First-principles data

- BePb3S4 [I-42m, no. 121]: HSE06 hybrid DFT electron effective mass 0.79 electron masses
- Sc4ZnC2Pb [P-6m2, no. 187]: r2SCAN meta-GGA formation energy -0.6 eV per atom
- Nb2Mo3Se10 [Cm, no. 8], -1.2% biaxial strain in the (001) plane: GFN1-xTB (tight binding) (remark: doubtful: it relaxed to a cell whose proportions differ from the given one's by over 8%) volume 18 Å³ per atom
- RuAl2 [I4/mmm, no. 139], +2% uniaxial strain along [110]: GGA-PBEsol volume 14 Å³ per atom
- URhIn [P-62m, no. 189], +1.5% biaxial strain in the (0001) plane: HSE06 hybrid DFT theoretical band gap 0.0 eV
- C2H5N7O4 [P21/c, no. 14], at 1.5 GPa: r2SCAN+D3(BJ) lowest optical phonon at the zone centre (negative if imaginary) 51.21 cm⁻¹
- RuCuAl [Imma, no. 74], +1% uniaxial strain along [001]: PET-OMat-S (machine-learned potential) volume 13 Å³ per atom
- In2Al3AsBi4 [R3m, no. 160]: GGA-PBEsol formation energy 0.0 eV per atom